Simulation summary

otherwise clean Ge0.875Sn0.125(001)-2×1, strained to the lattice of Ge (−1.9%), reaction H* + H* → H2(g) (recombinative desorption) at neighbouring atoms of two dimers in one row (Ge-H and Ge-H), 2.56 nm² cell
functional: RPBE//r²SCAN+rVV10
remark: not checked against measurements; a state with two lone dangling bonds may have a lower, spin-polarized form; one random arrangement of the alloy
reaction energy (to the separated products): 0.54 eV
reaction energy (to the adsorbed products, before desorption): 0.57 eV
desorption energy of the gaseous product: -0.03 eV

MgO (Fm-3m), Hf on Mg's site, charge +2
functional: DFT-r2SCAN
remark: such values missed their lab check
initial-state O 1s binding-energy shift from the perfect crystal (mean over 6 atoms 2.1 Å from the defect's centre): 1.83 eV

the gas-phase abstraction BBr3 + H → BBr2 + HBr
functional: PW6B95-D3(BJ)//ωB97X-D3(BJ)
remark: the same calculation in ωB97M-V missed its lab check on activation energies
activation enthalpy at 298 K (from separated reactants, doublet path): 58.3 kJ/mol

Ti at the coincidence interface of Ru(0001) with β-Si3N4(0001), one solute atom per 1.58 nm², matched at 25:3 surface cells, rotated by 30°, Si3N4 strained by 2.6% and 2.6%
functional: DFT-r2SCAN
remark: not checked against measurements; an idealized interface, with no sites tried inside the Si3N4
segregation energy from a substitutional site in bulk Ru (negative if bound) (most stable site): -1.19 eV

a-Si3N4 surface bearing 4.3 NH2 groups and 4.3 NH groups per nm², tricarbonyl(trimethylenemethane)ruthenium adsorbed on a full inhibitor layer of trichloro(propyl)silane (bound by Si(nPr)Cl3 + H* → SiC3H7Cl2* + HCl; 2.6 per nm²), less one molecule per cell,, surface cell area 1.16 nm², p = 10 Pa
functional: transition-state theory on r²SCAN+rVV10
remark: not checked against measurements; one patch of a glass that a learned potential made; the slab has a lower form; with estimated vibrations
log10 of the equilibrium fractional coverage by the intact molecule, ignoring reactions (250 °C): -9.5

electron-impact ion-pair formation from gas-phase Ga(OH) giving Ga⁺ + OH⁻
functional: r²SCAN-D4//ωB97X-D3(BJ)
remark: not checked against measurements
thermochemical threshold energy at 0 K: 9.17 eV

single Rh atom on free-standing ML 1T-HfS2 with a top-bottom S vacancy pair at the shortest possible separation, relaxed adsorbed position, 46 atoms per periodic cell of the sheet
functional: r²SCAN+rVV10
remark: the spin state depends on the k-mesh
highest filled level relative to the vacuum (on the atom's side): -5.01 eV
lowest empty level relative to the vacuum (on the atom's side): -4.85 eV

otherwise clean Si(001)-2×1 with one Ga atom as the first atom's dimer partner, reaction H* + H* → H2(g) (recombinative desorption) at neighbouring atoms of two dimers in one row (Si-H and Si-H), 2.36 nm² supercell
functional: transition-state theory on HSE06-D3(BJ)//r²SCAN+rVV10
remark: r2SCAN+rVV10 missed its lab check on barriers; a bare dimer is flat rather than buckled in some state
log10 of the rate constant of crossing the barrier in s⁻¹ (400 °C): -2.3
log10 of the rate constant of crossing the barrier in s⁻¹ (600 °C): 1.5
log10 of the rate constant of crossing the barrier in s⁻¹ (800 °C): 3.8
log10 of the rate constant of crossing the barrier in s⁻¹ (1000 °C): 5.5